Computed values

r2SCAN+rVV10 shifted to the HSE06 gap run on RbHgBrCl2 (Cmcm, No. 63) finished: energy at which direct absorption first reaches 1 per micrometre = 3.65 eV, computed absorption onset energy minus bandgap = 0.79 eV, energy at which direct absorption first reaches 10 per micrometre = 3.82 eV, linear absorption coefficient (direct transitions, 589 nm) = 0.00 per μm, limiting efficiency of a 0.5-micrometre-thick solar cell based on the direct absorption spectrum = 0.6 %
r2SCAN+rVV10 shifted to the HSE06 gap run on KLaSe2 (R-3m) finished: energy at which direct absorption first reaches 1 per micrometre = 3.41 eV, computed absorption onset energy minus bandgap = 0.42 eV, energy at which direct absorption first reaches 10 per micrometre = 3.51 eV, linear absorption coefficient (direct transitions, 589 nm) = 0.00 per μm, limiting efficiency of a 0.5-micrometre-thick solar cell based on the direct absorption spectrum = 1.4 %
r2SCAN shifted to the HSE06 gap with spin–orbit coupling run on Fr4TlCl5 (I4, No. 79) finished: energy at which direct absorption first reaches 1 per micrometre = 4.80 eV, computed absorption onset energy minus bandgap = 0.02 eV, energy at which direct absorption first reaches 10 per micrometre = 4.80 eV, linear absorption coefficient (direct transitions, 589 nm) = 0.00 per μm, limiting efficiency of a 0.5-micrometre-thick solar cell based on the direct absorption spectrum = 0.0 %
r2SCAN shifted to the HSE06 gap run on Fr2SiB4O9 (C2, No. 5) finished: energy at which direct absorption first reaches 1 per micrometre = 7.00 eV, computed absorption onset energy minus bandgap = 0.96 eV, energy at which direct absorption first reaches 10 per micrometre = 8.26 eV, linear absorption coefficient (direct transitions, 589 nm) = 0.00 per μm, limiting efficiency of a 0.5-micrometre-thick solar cell based on the direct absorption spectrum = 0.0 %
r2SCAN shifted to the HSE06 gap run on Tl3Y(PO4)2 (P-3m1, No. 164) finished: energy at which direct absorption first reaches 1 per micrometre = 4.68 eV, computed absorption onset energy minus bandgap = 0.10 eV, energy at which direct absorption first reaches 10 per micrometre = 4.91 eV, linear absorption coefficient (direct transitions, 589 nm) = 0.00 per μm, limiting efficiency of a 0.5-micrometre-thick solar cell based on the direct absorption spectrum = 0.0 %
r2SCAN shifted to the HSE06 gap run on KSrCuH4 (P2_1/m, No. 11) finished: energy at which direct absorption first reaches 1 per micrometre = 3.81 eV, computed absorption onset energy minus bandgap = 0.20 eV, energy at which direct absorption first reaches 10 per micrometre = 4.06 eV, linear absorption coefficient (direct transitions, 589 nm) = 0.00 per μm, limiting efficiency of a 0.5-micrometre-thick solar cell based on the direct absorption spectrum = 0.2 %
r2SCAN shifted to the HSE06 gap run on K2Pd(SO4)2 (P-1) finished: energy at which direct absorption first reaches 1 per micrometre = 3.77 eV, computed absorption onset energy minus bandgap = 0.05 eV, energy at which direct absorption first reaches 10 per micrometre = 5.06 eV, linear absorption coefficient (direct transitions, 589 nm) = 0.00 per μm, limiting efficiency of a 0.5-micrometre-thick solar cell based on the direct absorption spectrum = 0.3 %
r2SCAN shifted to the HSE06 gap run on GaAsO4 (gallium orthoarsenate) (I-4, No. 82) finished: energy at which direct absorption first reaches 1 per micrometre = 6.10 eV, computed absorption onset energy minus bandgap = 0.40 eV, energy at which direct absorption first reaches 10 per micrometre = 6.45 eV, linear absorption coefficient (direct transitions, 589 nm) = 0.00 per μm, limiting efficiency of a 0.5-micrometre-thick solar cell based on the direct absorption spectrum = 0.0 %
r2SCAN+U shifted to the HSE06 gap run on Li3MnFeO6 (C2) finished: energy at which direct absorption first reaches 1 per micrometre = 2.96 eV, computed absorption onset energy minus bandgap = 0.26 eV, energy at which direct absorption first reaches 10 per micrometre = 3.04 eV, linear absorption coefficient (direct transitions, 589 nm) = 0.00 per μm, limiting efficiency of a 0.5-micrometre-thick solar cell based on the direct absorption spectrum = 4.6 %
r2SCAN shifted to the HSE06 gap run on AlSnAsO6 (P-31c, No. 163) finished: energy at which direct absorption first reaches 1 per micrometre = 3.85 eV, computed absorption onset energy minus bandgap = 0.13 eV, energy at which direct absorption first reaches 10 per micrometre = 6.25 eV, linear absorption coefficient (direct transitions, 589 nm) = 0.00 per μm, limiting efficiency of a 0.5-micrometre-thick solar cell based on the direct absorption spectrum = 0.2 %
r2SCAN shifted to the HSE06 gap run on Th3WN6 (Cmc2_1, No. 36) finished: energy at which direct absorption first reaches 1 per micrometre = 3.53 eV, computed absorption onset energy minus bandgap = 0.35 eV, energy at which direct absorption first reaches 10 per micrometre = 3.97 eV, linear absorption coefficient (direct transitions, 589 nm) = 0.00 per μm, limiting efficiency of a 0.5-micrometre-thick solar cell based on the direct absorption spectrum = 1.1 %
r2SCAN+rVV10 shifted to the HSE06 gap run on NaHg2Cl5 (P1, No. 1) finished: energy at which direct absorption first reaches 1 per micrometre = 4.24 eV, computed absorption onset energy minus bandgap = 0.80 eV, energy at which direct absorption first reaches 10 per micrometre = 4.78 eV, linear absorption coefficient (direct transitions, 589 nm) = 0.00 per μm, limiting efficiency of a 0.5-micrometre-thick solar cell based on the direct absorption spectrum = 0.0 %
r2SCAN+rVV10 shifted to the HSE06 gap run on Rb6Br5F (C2/m, No. 12) finished: energy at which direct absorption first reaches 1 per micrometre = 5.49 eV, computed absorption onset energy minus bandgap = 0.03 eV, energy at which direct absorption first reaches 10 per micrometre = 6.49 eV, linear absorption coefficient (direct transitions, 589 nm) = 0.00 per μm, limiting efficiency of a 0.5-micrometre-thick solar cell based on the direct absorption spectrum = 0.0 %
r2SCAN+U shifted to the HSE06 gap run on K2MnU3O11 (R-3c) finished: energy at which direct absorption first reaches 1 per micrometre = 3.11 eV, computed absorption onset energy minus bandgap = 0.02 eV, energy at which direct absorption first reaches 10 per micrometre = 3.72 eV, linear absorption coefficient (direct transitions, 589 nm) = 0.00 per μm, limiting efficiency of a 0.5-micrometre-thick solar cell based on the direct absorption spectrum = 3.3 %
r2SCAN+rVV10 shifted to the HSE06 gap run on Rb2MnTe2 (Ibam, No. 72) finished: energy at which direct absorption first reaches 1 per micrometre = 3.30 eV, computed absorption onset energy minus bandgap = 0.14 eV, energy at which direct absorption first reaches 10 per micrometre = 3.35 eV, linear absorption coefficient (direct transitions, 589 nm) = 0.00 per μm, limiting efficiency of a 0.5-micrometre-thick solar cell based on the direct absorption spectrum = 2.2 %
r2SCAN+rVV10 shifted to the HSE06 gap run on KLi2LaCl6 (R3, No. 146) finished: energy at which direct absorption first reaches 1 per micrometre = 6.41 eV, computed absorption onset energy minus bandgap = 0.05 eV, energy at which direct absorption first reaches 10 per micrometre = 6.49 eV, linear absorption coefficient (direct transitions, 589 nm) = 0.00 per μm, limiting efficiency of a 0.5-micrometre-thick solar cell based on the direct absorption spectrum = 0.0 %
r2SCAN+rVV10 shifted to the HSE06 gap run on C14H21N3OS (P-1, No. 2) finished: energy at which direct absorption first reaches 1 per micrometre = 4.88 eV, computed absorption onset energy minus bandgap = 0.01 eV, energy at which direct absorption first reaches 10 per micrometre = 5.09 eV, linear absorption coefficient (direct transitions, 589 nm) = 0.00 per μm, limiting efficiency of a 0.5-micrometre-thick solar cell based on the direct absorption spectrum = 0.0 %
r2SCAN shifted to the HSE06 gap run on CsCmO2 (P6_3/mmc, No. 194) finished: energy at which direct absorption first reaches 1 per micrometre = 3.52 eV, computed absorption onset energy minus bandgap = 0.11 eV, energy at which direct absorption first reaches 10 per micrometre = 4.48 eV, linear absorption coefficient (direct transitions, 589 nm) = 0.00 per μm, limiting efficiency of a 0.5-micrometre-thick solar cell based on the direct absorption spectrum = 1.1 %
r2SCAN+rVV10 shifted to the HSE06 gap run on C3H4BN2Cl3 (P-1, No. 2) finished: energy at which direct absorption first reaches 1 per micrometre = 5.82 eV, computed absorption onset energy minus bandgap = 0.13 eV, energy at which direct absorption first reaches 10 per micrometre = 5.88 eV, linear absorption coefficient (direct transitions, 589 nm) = 0.00 per μm, limiting efficiency of a 0.5-micrometre-thick solar cell based on the direct absorption spectrum = 0.0 %
r2SCAN+rVV10 shifted to the HSE06 gap run on C15H14N4O (P2_1, No. 4) finished: energy at which direct absorption first reaches 1 per micrometre = 3.39 eV, computed absorption onset energy minus bandgap = 0.05 eV, energy at which direct absorption first reaches 10 per micrometre = 3.51 eV, linear absorption coefficient (direct transitions, 589 nm) = 0.00 per μm, limiting efficiency of a 0.5-micrometre-thick solar cell based on the direct absorption spectrum = 1.7 %
r2SCAN shifted to the HSE06 gap run on YGe2TaO8 (I-4m2, No. 119) finished: energy at which direct absorption first reaches 1 per micrometre = 5.65 eV, computed absorption onset energy minus bandgap = 0.29 eV, energy at which direct absorption first reaches 10 per micrometre = 5.78 eV, linear absorption coefficient (direct transitions, 589 nm) = 0.00 per μm, limiting efficiency of a 0.5-micrometre-thick solar cell based on the direct absorption spectrum = 0.0 %
r2SCAN+rVV10 shifted to the HSE06 gap run on PuH2Br (R-3m, No. 166) finished: energy at which direct absorption first reaches 1 per micrometre = 3.22 eV, computed absorption onset energy minus bandgap = 0.07 eV, energy at which direct absorption first reaches 10 per micrometre = 3.28 eV, linear absorption coefficient (direct transitions, 589 nm) = 0.00 per μm, limiting efficiency of a 0.5-micrometre-thick solar cell based on the direct absorption spectrum = 2.5 %
r2SCAN+rVV10 shifted to the HSE06 gap run on KCaAsCl6 (P312, No. 149) finished: energy at which direct absorption first reaches 1 per micrometre = 4.50 eV, computed absorption onset energy minus bandgap = 0.02 eV, energy at which direct absorption first reaches 10 per micrometre = 4.57 eV, linear absorption coefficient (direct transitions, 589 nm) = 0.00 per μm, limiting efficiency of a 0.5-micrometre-thick solar cell based on the direct absorption spectrum = 0.0 %
r2SCAN+U+rVV10 shifted to the HSE06 gap run on ScInCrCl6 (C2) finished: energy at which direct absorption first reaches 1 per micrometre = 3.13 eV, computed absorption onset energy minus bandgap = 0.10 eV, energy at which direct absorption first reaches 10 per micrometre = 4.48 eV, linear absorption coefficient (direct transitions, 589 nm) = 0.00 per μm, limiting efficiency of a 0.5-micrometre-thick solar cell based on the direct absorption spectrum = 1.7 %
r2SCAN shifted to the HSE06 gap run on RbPbPaO5 (C2/c) finished: energy at which direct absorption first reaches 1 per micrometre = 3.05 eV, computed absorption onset energy minus bandgap = 0.12 eV, energy at which direct absorption first reaches 10 per micrometre = 3.75 eV, linear absorption coefficient (direct transitions, 589 nm) = 0.00 per μm, limiting efficiency of a 0.5-micrometre-thick solar cell based on the direct absorption spectrum = 3.9 %
r2SCAN+rVV10 shifted to the HSE06 gap run on α-PbO2-type calcium chloride finished: energy at which direct absorption first reaches 1 per micrometre = 7.38 eV, computed absorption onset energy minus bandgap = 0.21 eV, energy at which direct absorption first reaches 10 per micrometre = 7.66 eV, linear absorption coefficient (direct transitions, 589 nm) = 0.00 per μm, limiting efficiency of a 0.5-micrometre-thick solar cell based on the direct absorption spectrum = 0.0 %
r2SCAN+rVV10 shifted to the HSE06 gap run on K3H2I3 (C2/m, No. 12) finished: energy at which direct absorption first reaches 1 per micrometre = 5.34 eV, computed absorption onset energy minus bandgap = 0.04 eV, energy at which direct absorption first reaches 10 per micrometre = 5.69 eV, linear absorption coefficient (direct transitions, 589 nm) = 0.00 per μm, limiting efficiency of a 0.5-micrometre-thick solar cell based on the direct absorption spectrum = 0.0 %
r2SCAN shifted to the HSE06 gap run on RbNa2InF6 (R3, No. 146) finished: energy at which direct absorption first reaches 1 per micrometre = 7.48 eV, computed absorption onset energy minus bandgap = 0.18 eV, energy at which direct absorption first reaches 10 per micrometre = 8.05 eV, linear absorption coefficient (direct transitions, 589 nm) = 0.00 per μm, limiting efficiency of a 0.5-micrometre-thick solar cell based on the direct absorption spectrum = 0.0 %
r2SCAN+rVV10 shifted to the HSE06 gap run on C3H9BF3P (P2_1/m, No. 11) finished: energy at which direct absorption first reaches 1 per micrometre = 8.22 eV, computed absorption onset energy minus bandgap = 0.46 eV, energy at which direct absorption first reaches 10 per micrometre = 8.28 eV, linear absorption coefficient (direct transitions, 589 nm) = 0.00 per μm, limiting efficiency of a 0.5-micrometre-thick solar cell based on the direct absorption spectrum = 0.0 %
r2SCAN+U+rVV10 shifted to the HSE06 gap run on HgMnI3 (P-1, No. 2) finished: energy at which direct absorption first reaches 1 per micrometre = 2.77 eV, computed absorption onset energy minus bandgap = 0.08 eV, energy at which direct absorption first reaches 10 per micrometre = 2.80 eV, linear absorption coefficient (direct transitions, 589 nm) = 0.00 per μm, limiting efficiency of a 0.5-micrometre-thick solar cell based on the direct absorption spectrum = 7.4 %
r2SCAN shifted to the HSE06 gap run on LuWO4Cl (C2/m, No. 12) finished: energy at which direct absorption first reaches 1 per micrometre = 5.14 eV, computed absorption onset energy minus bandgap = 0.62 eV, energy at which direct absorption first reaches 10 per micrometre = 5.82 eV, linear absorption coefficient (direct transitions, 589 nm) = 0.00 per μm, limiting efficiency of a 0.5-micrometre-thick solar cell based on the direct absorption spectrum = 0.0 %
r2SCAN shifted to the HSE06 gap with spin–orbit coupling run on Tl2Zn(H2P2O7)2·2H2O (P-1) finished: energy at which direct absorption first reaches 1 per micrometre = 6.10 eV, computed absorption onset energy minus bandgap = 0.06 eV, energy at which direct absorption first reaches 10 per micrometre = 6.16 eV, linear absorption coefficient (direct transitions, 589 nm) = 0.00 per μm, limiting efficiency of a 0.5-micrometre-thick solar cell based on the direct absorption spectrum = 0.0 %